- orthorhombic Cu$_2$Li$_2$O$_3$ (space group Immm): r2SCAN meta-GGA net magnetization 0.00 μB per atom